Task: estimate the transition-state theory on optB88-vdW//r2SCAN+rVV10 result for the reaction [C5H9O2]* + Ru(tmm)(CO)3 → [C5H9O2]Ru(tmm)(CO)2* + CO (Ru(tmm)(CO)3 = tricarbonyl(trimethylenemethane)ruthenium) at a full inhibitor layer of pivalic acid (bound by tBuCOOH → C5H9O2* + ½ H2; 3.4 per nm²) on Cu(111) (clean surface) (cell footprint 1.48 nm², gas pressure set to 10 Pa) (remark: not checked against measurements; a higher saddle may lie on the way; an unconfirmed saddle; with estimated vibrations).
Answer: log10 of the rate constant from the adsorbed state in s⁻¹ at 250 °C -14.3

Task: estimate the transition-state theory on optB88-vdW//r2SCAN+rVV10 result for the reaction [C7H8N]* + Ru(EtCp)2 → EtCp* + [C7H8N]Ru(EtCp) (Ru(EtCp)2 = bis(ethylcyclopentadienyl)ruthenium) at a full inhibitor layer of p-toluidine (bound by toluidine → C7H8N* + ½ H2; 5.6 per nm²), less one molecule per cell, on pristine (100) surface of TiN (cell footprint 1.78 nm², gas pressure set to 10 Pa) (remark: not checked against measurements; a surface atom is drawn up, over an unknown barrier; an inhibitor lifts off the surface, over an unknown barrier; from a constrained structure, not a true saddle; its electronic state is in doubt; with estimated vibrations).
Answer: log10 of the rate constant from the adsorbed state in s⁻¹ at 250 °C -53.3

Q: What does transition-state theory on r2SCAN+rVV10 give for trimethylgallium adsorbed on a full inhibitor layer of (dimethylamino)trimethylsilane (bound by SiMe3(NMe2) + H* → SiC3H9* + C2H7N; 2.5 per nm²), less one molecule per cell, on amorphous HfO2 with 6.7 OH per nm² (1.19 nm² cell) (remark: not checked against measurements; one patch of a glass that a learned potential made; with estimated vibrations)?
A: The kB T² d ln k_des/dT for molecular desorption at 250 °C is 1.08 eV, the base-10 logarithm of the Arrhenius A factor for non-dissociative desorption in s⁻¹ at 250 °C is 19.6, the log10 of the rate constant for non-dissociative desorption in s⁻¹ at 150 °C is 6.8, the log10 of the rate constant for non-dissociative desorption in s⁻¹ at 250 °C is 9.2 and the log10 of the rate constant for non-dissociative desorption in s⁻¹ at 350 °C is 10.9.

Q: What does ωB97M-V//r2SCAN+rVV10 give for SiH2I2 adsorbed on a full inhibitor layer of (dimethylamino)trimethylsilane (bound by SiMe3(NMe2) + H* → SiC3H9* + C2H7N; 2.8 per nm²) on amorphous SiO2 surface with an OH density of 4.1 nm⁻² (surface cell area 1.45 nm²) (remark: not checked against measurements; one patch of a glass that a learned potential made; the slab has a lower form)?
A: The adsorption energy of the intact molecule, negative when bound is -0.50 eV.

Q: What does transition-state theory on rev-vdW-DF2//r2SCAN+rVV10 give for MoO2Cl2 adsorbed on a full inhibitor layer of (dimethylamino)trimethylsilane (bound by SiMe3(NMe2) → SiC3H9* + C2H6N*; 1.2 per nm²), less one molecule per cell, on 0.50 ML O/W(110) in the (2×1) phase (3-fold hollow sites) (cell footprint 1.70 nm², gas pressure set to 10 Pa) (remark: not checked against measurements; with estimated vibrations)?
A: The lg θeq for molecular adsorption at 400 °C, with no reactions considered is -0.8.

Task: estimate the r2SCAN+rVV10 result for the reaction Ru(tmm)(CO)3 → C7H5O3Ru* + H* (by C-H scission; Ru(tmm)(CO)3 = tricarbonyl(trimethylenemethane)ruthenium) at a full inhibitor layer of diethyl disulfide (bound by Et2S2 → 2 C2H5S*; 2.5 per nm²) on Ru(0001) (clean surface) (surface cell area 1.57 nm²) (remark: an unconfirmed saddle; the inhibitors move aside, over an unknown barrier).
Answer: qB(reacting Ru, TS) from Bader charge analysis 0.13 e, qB(reacting C, TS) from Bader charge analysis -0.32 e and qB(reacting H, TS) from Bader charge analysis -0.06 e